Computed values

Compound & Case & Method & Remark & IAO partial charge on F in the ground state [e] \\
\hline
Si$_{4}$O$_{5}$N$_{2}$/Si(001) stack & added F atom (bonded to 1 N at 1.43 Å; 3.6 Å into the amorphous Si4O5N2 from the interface) at an N dangling bond (backed by two Si) with added F (charge 0; 3.7 Å into the amorphous Si4O5N2 from the interface) in a stack & HSE & one small model of the interface & -0.24 \\